{"compound": "AgSn4Sb5", "space_group": "I4/mmm", "system": "Zn substituting for Sn (site 2 of 2), 1 in 20", "method": "r2SCAN", "average distance from the impurity site to the 6 nearest atoms [Å]": 2.899}
{"compound": "Zr2Ta2MoC5", "space_group": "Imm2", "method": "PBEsol", "heat of formation [eV/atom]": -0.64}
{"compound": "Ba2NiSbO6", "space_group": "Fm-3m", "system": "Si substituting for Sb, 1 in every 4 substituted", "method": "r2SCAN+SOC", "average DOS within approximately ±0.4 eV of the Fermi level [states/eV per atom]": 0.289}
{"compound": "TiCu2Ga", "space_group": "Fm-3m", "system": "(110) surface, 4.2 Å film", "method": "LDA", "remark": "doubtful: it includes the strain energy of another functional's geometry", "surface energy [J m-2]": 1.89}
{"compound": "BiRhBr6", "system": "neutral missing Rh atom in a sheet, 32-atom simulation cell, with respect to the elemental phases", "method": "PET-OMat-S (machine-learned potential)", "ΔE_f [eV]": 3.16}
{"compound": "Sc3Sb2S", "space_group": "P-3m1", "system": "neutral Sb-on-Sc antisite (next to 6 Sb), 24-site supercell", "method": "HSE06", "average DOS within approximately ±0.4 eV of the Fermi level [states/eV per atom]": 0.263}
{"compound": "TiPd14Sn", "space_group": "P4/mmm", "system": "neutral Pd vacancy (site 4 of 5), 32-atom cell", "method": "r2SCAN+D3(BJ)-ATM", "average DOS within approximately ±0.4 eV of the Fermi level [states/eV per atom]": 0.893}
{"compound": "UGe3(111)", "space_group": "Pm-3m", "system": "9.6 Å thick layer", "method": "HSE06", "workfunction [eV]": 4.09}
{"compound": "NiCN2", "space_group": "Cmcm", "system": "neutral C-on-N antisite, 32-atom simulation cell, with respect to the elemental phases", "method": "PET-OMat-S (machine-learned potential)", "ΔE_f [eV]": 1.78}
{"compound": "MgAg2SiTe4(100)", "space_group": "I-42m", "system": "15.7 Å thick layer", "method": "HSE06", "conduction band minimum below the vacuum level [eV]": 4.85}
{"compound": "InCrO3(100)", "space_group": "Pnma", "system": "5.4 Å thick layer", "method": "r2SCAN+rVV10", "remark": "not the ground state", "largest atomic spin magnetic moment [μB]": 2.454}
{"compound": "WCo2Ni(100)", "space_group": "I4/mmm", "system": "9.0 Å thick layer", "method": "PBEsol", "workfunction [eV]": 4.91}
{"compound": "FeIr2Rh(100)", "space_group": "I-4m2", "system": "5.6 Å thick layer", "method": "r2SCAN", "surface energy [J m-2]": 2.82}
{"compound": "Cd2Zn3HgS5Te", "space_group": "P1", "method": "r2SCAN", "average electron effective mass [m_e]": 0.15}
{"compound": "BaPbTiSnO6", "space_group": "Pmmm", "method": "r2SCAN+rVV10", "heat of formation [eV/atom]": -2.60}
{"compound": "HfZrIr6", "space_group": "P4/mmm", "system": "W substituting for Zr, 1 in every 4 substituted", "method": "PBEsol", "average DOS within approximately ±0.4 eV of the Fermi level [states/eV per atom]": 0.638}